{"compound": "Ga₂S₂Te", "space_group": "I4₁md", "system": "gallium-site copper (CuGa), 1-in-16 replacement", "method": "GW (G₀W₀@r2SCAN)", "theoretical widest gap near the Fermi level [eV]": 2.103}
{"compound": "ilmenite NiTiO3", "space_group": "R-3", "system": "La substituting for Ti, 1 in 8", "method": "HSE06", "remark": "not the ground state", "theoretical widest gap near the Fermi level [eV]": 3.365, "theoretical gap between filled and empty levels [eV]": 0.000, "net spin moment of the cell [μB]": 15, "largest spin moment on one atom [μB]": 1.729}
{"compound": "ordered ZrS₀.₅Se₁.₅", "system": "selenium-site chlorine (ClSe) (site 3 of 3) in a sheet, 1-in-18 replacement", "method": "r²SCAN", "theoretical widest gap near the Fermi level [eV]": 1.000, "theoretical gap between filled and empty levels [eV]": 0.000}
{"compound": "BGaInP₃", "space_group": "Imm2", "method": "r2SCAN+SOC", "theoretical widest gap near the Fermi level [eV]": 0.630, "theoretical gap between filled and empty levels [eV]": 0.630}
{"compound": "Cs₄Fe₂O₅", "space_group": "C2/c", "system": "neutral vacancy on the oxygen sublattice (VO) (site 2 of 3), 44-atom simulation cell", "method": "HSE06", "remark": "not the ground state", "theoretical widest gap near the Fermi level [eV]": 1.793, "theoretical gap between filled and empty levels [eV]": 1.793, "net spin moment of the cell [μB]": 38, "largest spin moment on one atom [μB]": 3.864}
{"compound": "ordered Sn₀.₅Ge₀.₅O₂", "space_group": "Cmmm", "system": "tin-site aluminum (AlSn), with 12.5% aluminum", "method": "BLYP", "theoretical widest gap near the Fermi level [eV]": 1.144, "theoretical gap between filled and empty levels [eV]": 0.000}
{"compound": "CaSb2O4", "space_group": "C2/m", "system": "neutral Li interstitial, 28-atom cell", "method": "rVV10", "theoretical widest gap near the Fermi level [eV]": 2.179, "theoretical gap between filled and empty levels [eV]": 0.102}
{"compound": "BiCuSr", "space_group": "P6₃/mmc", "method": "HSE06", "theoretical widest gap near the Fermi level [eV]": 0.200, "theoretical gap between filled and empty levels [eV]": 0.200}
{"compound": "K₂NaO₉Ta₃", "space_group": "P3̄m1", "system": "neutral vacancy on the oxygen sublattice (VO) (5-fold site), 45-atom simulation cell", "method": "r²SCAN", "theoretical widest gap near the Fermi level [eV]": 2.854, "theoretical gap between filled and empty levels [eV]": 0.000}
{"compound": "AgF₁₁FeZr₂", "space_group": "C2/m", "method": "r2SCANh", "remark": "doubtful", "theoretical widest gap near the Fermi level [eV]": 2.840}
{"compound": "hexagonal delafossite CuO₂Y", "system": "oxygen-site arsenic (AsO), 1-in-16 replacement", "method": "DSH", "remark": "doubtful: the run may have ended in a false, metastable or unconverged electronic or spin state", "theoretical widest gap near the Fermi level [eV]": 0.393, "theoretical gap between filled and empty levels [eV]": 0.000, "largest spin moment on one atom [μB]": 0.587, "experimental value": "undoped CuO2Y (phase not stated): optical gap = 3.5 eV"}
{"compound": "ordered ZnSe₀.₁₂₅Te₀.₈₇₅", "space_group": "Cm", "system": "neutral vacancy on the tellurium sublattice (VTe) (site 4 of 5), 32-atom simulation cell", "method": "HSE06", "theoretical widest gap near the Fermi level [eV]": 1.932, "theoretical gap between filled and empty levels [eV]": 1.932}
{"compound": "NaLiSn2Br6", "space_group": "R3", "system": "Ga substituting for Sn (site 1 of 2), 1 in 6", "method": "HSE06", "theoretical widest gap near the Fermi level [eV]": 1.731, "theoretical gap between filled and empty levels [eV]": 1.503, "net spin moment of the cell [μB]": 1, "largest spin moment on one atom [μB]": 0.341}
{"compound": "AlInS₃", "space_group": "C2/m", "system": "neutral aluminum-on-indium antisite defect (AlIn), 30-atom simulation cell", "method": "M05", "theoretical widest gap near the Fermi level [eV]": 3.249, "theoretical gap between filled and empty levels [eV]": 3.249}
{"compound": "N₁₆ReSi₁₁", "space_group": "P1", "method": "r²SCAN", "remark": "doubtful", "theoretical widest gap near the Fermi level [eV]": 1.535}
{"compound": "Br₅CdCs₃", "space_group": "I4/mcm", "method": "HSE06", "theoretical widest gap near the Fermi level [eV]": 4.331, "theoretical gap between filled and empty levels [eV]": 4.331}